Simulation summary

## Y3SnS2 [Immm]
DFT-r2SCAN results
NN Y–S separation: 2.82 angstrom
NN Y–Sn separation: 2.91 angstrom

## YMg11Ag [C2/m, monoclinic]
DFT-r2SCAN results
second-order elastic constant C46: 0.3 GPa

## ScMn2Si2 [Pbcm, orthorhombic]
DFT-r2SCAN results
formation energy: -0.53 eV per atom

## TaNb9 [P4/mmm, tetragonal]
DFT-r2SCAN results
resistivity × MFP, worst axis: 5.67 ×10⁻¹⁶ Ω m²

## AgBi2ScS5 [Cmc21]
DFT-r2SCAN results
avg. Bader vol. (Ag): 20.4 Å³
avg. Bader vol. (Bi): 24.0 Å³
avg. Bader vol. (Sc): 10.4 Å³
avg. Bader vol. (S): 27.1 Å³

## Ge2ON2 [Imm2, orthorhombic]
DFT-r2SCAN results
hole effective mass along c: 0.93 m0
m_h* along a: 2.3 m0
m_h* along b: 2.7 m0

## ScIr2Ga7 [I4/mmm]
DFT-r2SCAN results
NN Ir–Ga separation: 2.47 angstrom
closest Ga–Ga contact distance: 2.90 angstrom
NN Sc–Ga separation: 2.90 angstrom

## HfNi5 [P6/mmm]
DFT-r2SCAN results
spectral width of the hyperbolic regime: 0.00 eV
average interband ε₂ between 800 and 2500 nm: 57